Task: estimate the rev-vdW-DF2//r²SCAN+rVV10 result for the etch step (*Ge)SiH(OH)2 + H2O(g) → *GeH + SiH(OH)3(g) (H2O breaking the last Si-Ge back bond) on (111)-oriented germanium in which every top surface atom carries one H atom (1.25 nm² slab model) (remark: r2SCAN+rVV10 missed its lab check on barriers).
Answer: reaction barrier measured from the adsorbed initial state 1.02 eV, E(TS) − E(separated reactants) 0.62 eV and activation energy of the reverse reaction starting from the adsorbed products 1.48 eV

Q: What does HSE06-D3(BJ)//r²SCAN+rVV10 with a CCSD(T) cluster correction give for the reaction O-H* + O-Ga(OH)2* → (O)2Ga(OH)* + H2O (condensation; following O-H* + GaMe3 → O-GaMe2* + CH4 and then O-GaMe2* + H2O → O-GaMe(OH)* + CH4 and then O-GaMe(OH)* + H2O → O-Ga(OH)2* + CH4; the grafted Ga is bonded to one O and one OH of the surface) on amorphous SiO2 surface with 4.1 OH groups per square nanometer (lateral cell size 1.45 nm²) (remark: not checked against measurements; one patch of a glass that a learned potential made)?
A: The Ea is 0.51 eV, the reverse barrier height measured from the adsorbed product state is 0.87 eV and the overall Ea (max. rise from any state to a later state, incl. desorption) is 1.05 eV.